r2SCAN ΔSCF on r2SCAN+rVV10 geometries predicts that a surface F atom (bonded to Hf, and to Zr of the adsorbate; 0.1 Å below the adsorbate-free surface's top heavy atom) beside intact adsorbed ZrCl4 on fluorinated (-111) facet of m-HfO2 (θ_F = 18.3 nm⁻²) (surface coverage 0.76 nm⁻²) (remark: its lab check passed, but had no case like this; the surface is metastable, as it has a lower form; partly dissociated, with a bond stretched by over 18%) has a core-level F 1s binding energy (from the vacuum level of the adsorbate-free surface, calibrated to one measured line) of 692.43 eV.
PBEsol ΔSCF on r2SCAN+rVV10 geometries gives a surface F atom (bonded to Zr of the adsorbate; 0.1 Å below the adsorbate-free surface's top heavy atom; one of 2 alike) beside reacted ZrCl4 (split into Cl3F2Zr (with F2 from the slab, on O and Zn) and Cl (on Zn)) on fluorinated ZnO(10-10) surface of wurtzite, 11.9 F per nm² (surface coverage 0.75 nm⁻²) (remark: its lab check passed, but had no case like this; the surface is metastable, as it has a lower form; other products may be lower) a core-level F 1s binding energy (from the vacuum level of the adsorbate-free surface, calibrated to one measured line) of 691.07 eV.
r2SCAN ΔSCF on r2SCAN+rVV10 geometries gives an F atom (in FN; bonded to N) of reacted NF3 (split into FN (on Ge and Si), F (on Si) and F (on Ge)) on bare Si0.5Ge0.5(100), with buckled dimers (p(2×2)) (coverage 0.82 per nm²) (remark: one random arrangement of the alloy; other products may be lower; less sure, as electrons probably drifted into a level that the hole pulls down) a core-level F 1s binding energy (from the vacuum level of the adsorbate-free surface, calibrated to one measured line) of 689.50 eV.
PBEsol ΔSCF on r2SCAN+rVV10 geometries predicts that an F atom (bonded to C, and to Ti of the surface) of intact adsorbed hexafluoroacetylacetone (enol) on clean anatase-TiO2(101) slab (surface coverage 0.86 nm⁻²) (remark: its lab check passed, but had no case like this; at best metastable, as a reacted form is lower) has a core-level F 1s binding energy (from the vacuum level of the adsorbate-free surface, calibrated to one measured line) of 692.77 eV.
HSE06 ΔSCF on r2SCAN+rVV10 geometries predicts that an F atom (bonded to La of the surface; accepting 3 H bonds from O) of reacted F2 (split into 2 × F (on La)) on hydroxyl-terminated hexagonal La2O3(0001) with a surface OH density of 10.0 nm⁻² (surface coverage 0.83 nm⁻²) (remark: its lab check passed, but had no case like this; one of several forms of this termination; the surface is metastable, as it has a lower form; other products may be lower; a little less sure, as it converged slowly) has a core-level F 1s binding energy (from the vacuum level of the adsorbate-free surface, calibrated to one measured line) of 686.45 eV.
PBEsol ΔSCF on r2SCAN+rVV10 geometries predicts that an F atom (in F4Mo; bonded to Mo; F-Mo 1.83 Å; one of 2 alike) of reacted MoF6 (split into F3Mo (on N) and 3 × F (on Si)) on bare β-Si3N4(0001) (coverage 0.67 per nm²) (remark: its lab check passed, but had no case like this; the surface is metastable, as it has a lower form; other products may be lower; less sure, as electrons probably drifted into a level that the hole pulls down) has a core-level F 1s binding energy (from the vacuum level of the adsorbate-free surface, calibrated to one measured line) of 691.12 eV.
HSE06 ΔSCF on r2SCAN+rVV10 geometries gives an F atom (in F4W; bonded to W, and to Al of the surface; one of 2 alike) of the adsorbed product of the step WF5* → WF4* + F* (earlier: WF6 dissociates at its bond to F) on Al2O3(0001) (α phase, clean surface) (surface coverage 0.73 nm⁻²) (remark: its lab check passed, but had no case like this; the product may have lower forms) a core-level F 1s binding energy (from the vacuum level of the adsorbate-free surface, calibrated to one measured line) of 691.73 eV.
PBEsol ΔSCF on r2SCAN+rVV10 geometries gives an F atom (in F4Mo; bonded to Mo, and to Ta of the surface; one of 2 alike) of reacted MoF6 (split into F4Mo (on Ta) and 2 × F (on Ta)) on bare θ-TaN(0001), ending in Ta (coverage 1.12 per nm²) (remark: its lab check passed, but had no case like this; the surface is metastable, as it has a lower form; other products may be lower) a core-level F 1s binding energy (from the Fermi level, calibrated to one measured line) of 685.11 eV.
r2SCAN ΔSCF on r2SCAN+rVV10 geometries gives an F atom (in CF2; bonded to C; one of 2 alike) of reacted CF2 (inserted into a surface Si-Si bond) on dimerized Si(100) (2×1) with a monolayer of F, one on each dimer atom (surface coverage 0.85 nm⁻²) (remark: other products may be lower) a core-level F 1s binding energy (from the vacuum level of the adsorbate-free surface, calibrated to one measured line) of 692.12 eV.